{"compound": "In-Ga-O in the amorphous phase (In:Ga at. ratio 1:2)", "system": "O vacancy holding one H (charge 0; as H on metal; the missing O was bonded to 4 In; nearest metals In at 2.0 Å, In at 2.3 Å, In at 2.4 Å, Ga at 3.4 Å and Ga at 3.6 Å)", "method": "HSE06 on r2SCAN geometries", "remark": "not checked against measurements; a learned potential made the glass; it may ionize in a larger cell; this form is never the stable one in HSE06", "square root of the second central moment of the full EPR spectrum due to In, Ga and H hyperfine interactions [mT]": 386.3, "root-mean-square width of the entire electron spin resonance spectrum arising from indium, gallium and hydrogen hyperfine interactions (neglecting the nucleus that broadens it most) [mT]": 64.9, "spin participation ratio (as a fraction of a cell of about 180 atoms)": 0.089}
{"compound": "amorphous InGaZnO4 of low density (5.24 g/cm³)", "system": "O vacancy with one H 3.8 Å away (charge 0; as H on metal; the missing O was bonded to 1 In and 2 Zn; the metals nearest to the vacant site are Zn at 1.8 Å, In at 1.9 Å, Zn at 2.1 Å, Zn at 2.5 Å and Zn at 3.2 Å)", "method": "HSE06 on r2SCAN geometries", "remark": "not checked against measurements; a learned potential made the glass; this form is never the stable one in HSE06", "square root of the second central moment of the full EPR spectrum due to In, Ga and H hyperfine interactions [mT]": 108.3, "root-mean-square width of the entire electron spin resonance spectrum arising from indium, gallium and hydrogen hyperfine interactions (neglecting the nucleus that broadens it most) [mT]": 9.4, "spin participation ratio (as a fraction of a cell of about 170 atoms)": 0.050}
{"compound": "non-crystalline In–Ga–Zn oxide with [In]:[Ga]:[Zn] = 1:4:1", "system": "O vacancy holding one H (charge 0; with one electron trapped on metals)", "method": "HSE06 on r2SCAN geometries", "remark": "not checked against measurements; a learned potential made the glass; such forms are almost never the stable ones; most sites may ionize in a larger cell; some sites aren't minima in HSE06; some sites have a separate and much higher structure than the next lower charge's", "mean overall electron spin resonance rms line width due to In, Ga and H hyperfine structure across 21 sites [mT]": 221.4, "SD of the complete ESR hyperfine pattern from In, Ga and H (minimum of 21 sites) [mT]": 51.6, "SD of the complete ESR hyperfine pattern from In, Ga and H (maximum of 21 sites) [mT]": 787.3, "1σ spread of ΔB_rms for the full ESR pattern from In, Ga and H hyperfine splittings (21 sites) [mT]": 230.1}
{"compound": "non-crystalline In–Ga–Zn oxide with [In]:[Ga]:[Zn] = 2:3:1", "system": "O vacancy (charge +1; the missing O was bonded to 1 In and 2 Ga; nearest metals Ga at 1.8 Å, In at 2.0 Å, Ga at 2.2 Å, Zn at 3.0 Å and In at 3.2 Å)", "method": "DFT-r2SCAN", "remark": "not checked against measurements; a learned potential made the glass; this form is never the stable one in HSE06", "square root of the second central moment of the full EPR spectrum due to In, Ga and H hyperfine interactions [mT]": 94.8, "root-mean-square width of the entire electron spin resonance spectrum arising from indium, gallium and hydrogen hyperfine interactions (neglecting the nucleus that broadens it most) [mT]": 51.5, "spin participation ratio (as a fraction of a cell of about 170 atoms)": 0.047}
{"compound": "Ga-Zn-O in the amorphous phase (Ga:Zn at. ratio 1:2)", "system": "O vacancy holding one H (charge 0; as H on metal; the missing O was bonded to 2 Ga and 1 Zn; nearest metals Ga at 1.7 Å, Ga at 2.0 Å, Zn at 2.1 Å, Zn at 2.5 Å and Zn at 3.4 Å)", "method": "LAK on r2SCAN geometries", "remark": "not checked against measurements; a learned potential made the glass; this form is never the stable one in HSE06", "square root of the second central moment of the full EPR spectrum due to In, Ga and H hyperfine interactions [mT]": 89.7, "root-mean-square width of the entire electron spin resonance spectrum arising from indium, gallium and hydrogen hyperfine interactions (neglecting the nucleus that broadens it most) [mT]": 12.0, "spin participation ratio (as a fraction of a cell of about 160 atoms)": 0.045}
{"compound": "non-crystalline In–Ga–Zn oxide with [In]:[Ga]:[Zn] = 5:1:3", "system": "O vacancy with one H 2.4 Å away (charge 0; as H on metal; the missing O was bonded to 2 In, 1 Ga and 1 Zn; the metals nearest to the vacant site are In at 2.0 Å, In at 2.0 Å, In at 2.6 Å, In at 3.3 Å and Ga at 3.5 Å)", "method": "HSE06 on r2SCAN geometries", "remark": "not checked against measurements; a learned potential made the glass; the structure isn't a minimum in HSE06; it may ionize in a larger cell; this form is never the stable one in HSE06", "square root of the second central moment of the full EPR spectrum due to In, Ga and H hyperfine interactions [mT]": 338.9, "root-mean-square width of the entire electron spin resonance spectrum arising from indium, gallium and hydrogen hyperfine interactions (neglecting the nucleus that broadens it most) [mT]": 105.9, "spin participation ratio (as a fraction of a cell of about 170 atoms)": 0.055}
{"compound": "non-crystalline In–Ga–Zn oxide with [In]:[Ga]:[Zn] = 2:1:3", "system": "O vacancy with one H 2.1 Å away (charge 0; as H on metal; the missing O was bonded to 2 In, 1 Ga and 1 Zn; the metals nearest to the vacant site are In at 1.7 Å, In at 1.8 Å, Ga at 2.5 Å, Zn at 2.6 Å and Zn at 3.2 Å)", "method": "LAK on r2SCAN geometries", "remark": "not checked against measurements; a learned potential made the glass; this form is never the stable one in HSE06", "square root of the second central moment of the full EPR spectrum due to In, Ga and H hyperfine interactions [mT]": 264.9, "root-mean-square width of the entire electron spin resonance spectrum arising from indium, gallium and hydrogen hyperfine interactions (neglecting the nucleus that broadens it most) [mT]": 142.6, "spin participation ratio (as a fraction of a cell of about 160 atoms)": 0.057}